1. Rh₃Zn₂Ge (P3̄m1): r2SCAN meta-GGA crystal density 10.60 g/cc, ΔE vs. competing phases -13 meV/atom, energy of cohesion 4.41 eV/atom, density of states at the Fermi level 0.22 per eV per atom
2. Cs4ZnO3 (Aea2): r2SCAN meta-GGA crystal density 4.53 g/cc, ΔE vs. competing phases 43 meV/atom, energy of cohesion 2.89 eV/atom
3. ThNb₂N₄ (C2/m): r2SCAN meta-GGA crystal density 8.02 g/cc, energy of cohesion 6.76 eV/atom, density of states at the Fermi level 0.42 per eV per atom
4. ZnInGaO₄ (R3m): r2SCAN meta-GGA crystal density 6.39 g/cc, ΔE vs. competing phases 22 meV/atom, energy of cohesion 4.46 eV/atom [measured: ZnInGaO4 (R-3m): density = 6.1 g/cm³ (single crystal, epitaxial film, X-ray reflectivity)]
5. Cs₂SnBr₆ (P6₃mc): r2SCAN+rVV10 crystal density 4.59 g/cc, ΔE vs. competing phases 14 meV/atom, energy of cohesion 2.99 eV/atom
6. Na₂SnSe₂ (Pnma): r2SCAN meta-GGA crystal density 3.87 g/cc, ΔE vs. competing phases 41 meV/atom, energy of cohesion 3.04 eV/atom
7. PbSb2O6-type SrSb₂O₆ (P3̄1m): r2SCAN meta-GGA crystal density 5.42 g/cc, ΔE vs. competing phases -104 meV/atom, energy of cohesion 4.74 eV/atom
8. SnSi₂O₆ (C2): r2SCAN meta-GGA crystal density 3.57 g/cc, ΔE vs. competing phases 147 meV/atom, energy of cohesion 5.78 eV/atom
9. LaRh₆ZnGe₃ (P6̄m2): DFT (PBE) crystal density 9.74 g/cc, ΔE vs. competing phases 74 meV/atom, energy of cohesion 5.22 eV/atom, density of states at the Fermi level 0.70 per eV per atom
10. rock-salt LaO (Fm-3m): DFT (PBE) crystal density 7.48 g/cc, ΔE vs. competing phases 29 meV/atom, energy of cohesion 6.50 eV/atom, density of states at the Fermi level 0.55 per eV per atom
11. Rb₃B₂C₆ (R3̄m): r2SCAN+rVV10 crystal density 1.77 g/cc, energy of cohesion 5.64 eV/atom, density of states at the Fermi level 0.353 per eV per atom
12. ThPO (C2/m): r2SCAN+rVV10 crystal density 7.93 g/cc, ΔE vs. competing phases 282 meV/atom, energy of cohesion 6.73 eV/atom
13. ThCu₂ (P6/mmm): DFT (PBE) crystal density 10.19 g/cc, ΔE vs. competing phases -57 meV/atom, energy of cohesion 4.66 eV/atom, density of states at the Fermi level 0.71 per eV per atom
14. HfSeS (P2/m): r2SCAN+rVV10 crystal density 5.10 g/cc, ΔE vs. competing phases 71 meV/atom, energy of cohesion 5.76 eV/atom
15. PtTe (R3̄m): r2SCAN+rVV10 crystal density 11.26 g/cc, ΔE vs. competing phases 154 meV/atom, energy of cohesion 4.53 eV/atom, density of states at the Fermi level 0.49 per eV per atom
16. LiPaN₂ (Fm3̄m): r2SCAN+rVV10 crystal density 10.35 g/cc, ΔE vs. competing phases 227 meV/atom, energy of cohesion 5.92 eV/atom